Computed values

compound	system	functional	remark	result
Ga-Zn-O in the amorphous phase (Ga:Zn at. ratio 2:1)	Ga atom (bonded to 4 O; 3.98 Å from the defect) at interstitial H (charge -1; as H on metal; nearest metals Zn at 1.6 Å, Ga at 1.8 Å, Ga at 2.9 Å, Zn at 3.1 Å and Zn at 3.2 Å)	DFT-r2SCAN	such values missed their lab check; a learned potential made the glass; usually not the lowest form at this charge	⁷¹Ga quadrupole coupling constant (C_Q) -16.1 MHz; ηQ 0.58
In-Ga-O in the amorphous phase (In:Ga at. ratio 1:5)	Ga atom (bonded to 4 O at 1.79 to 1.89 Å) (the higher in coupling of 2 such), quenched, defect-free, sample ID 6	DFT-r2SCAN	such values missed their lab check; a learned potential made the glass	⁷¹Ga quadrupole coupling constant (C_Q) 24.7 MHz; ηQ 0.53
a-InGaZnO (In:Ga:Zn = 2:3:1)	Ga atom (bonded to 4 O at 1.79 to 1.90 Å), quenched, defect-free, sample ID 8	HSE06 on r2SCAN geometries	such values missed their lab check; a learned potential made the glass	⁷¹Ga quadrupole coupling constant (C_Q) -20.7 MHz
In-Ga-O in the amorphous phase (In:Ga at. ratio 1:2)	Ga atom (bonded to 5 O; to 4 O without the defect; 3.45 Å from the defect) at an O vacancy holding two H (charge +2; as one H on metal and a hydroxyl; the missing O was bonded to 2 In and 1 Ga; nearest metals Ga at 1.9 Å, In at 2.3 Å, In at 2.4 Å, In at 3.4 Å and Ga at 3.5 Å)	HSE06 on r2SCAN geometries	such values missed their lab check; a learned potential made the glass; includes a lasting rearrangement of the glass	⁷¹Ga quadrupole coupling constant (C_Q) -12.5 MHz
amorphous form of Ga2O3	Ga atom (bonded to 4 O; 3.18 Å from the defect) at interstitial H (charge -1; as H on metal; nearest metals Ga at 1.7 Å, Ga at 1.8 Å, Ga at 2.6 Å, Ga at 2.9 Å and Ga at 3.2 Å)	LAK on r2SCAN geometries	such values missed their lab check; a learned potential made the glass; usually not the lowest form at this charge	⁷¹Ga quadrupole coupling constant (C_Q) -23.8 MHz
a-InGaZnO (In:Ga:Zn = 1:4:1)	Ga atom (bonded to 4 O at 1.82 to 1.89 Å) (the higher in coupling of 2 such), quenched, defect-free, sample ID 6	HSE06 on r2SCAN geometries	such values missed their lab check; a learned potential made the glass	⁷¹Ga quadrupole coupling constant (C_Q) -17.4 MHz
amorphous Ga-Zn oxide (Ga:Zn = 5:1)	Ga atom (bonded to 5 O at 1.85 to 2.20 Å), defect-free, quenched sample 4	DFT-r2SCAN	such values missed their lab check; a learned potential made the glass	⁷¹Ga quadrupole coupling constant (C_Q) 19.6 MHz; ηQ 0.27
Ga-Zn-O in the amorphous phase (Ga:Zn at. ratio 1:1)	Ga atom (bonded to 3 O and 1 H; to 4 O without the defect; 1.80 Å from the defect) at an O vacancy holding two H (charge +2; as one H on metal and a hydroxyl; the missing O was bonded to 2 Ga and 1 Zn; nearest metals Ga at 1.9 Å, Ga at 1.9 Å, Ga at 3.5 Å, Zn at 3.8 Å and Ga at 3.8 Å)	LAK on r2SCAN geometries	such values missed their lab check; a learned potential made the glass; includes a lasting rearrangement of the glass	⁷¹Ga quadrupole coupling constant (C_Q) 24.6 MHz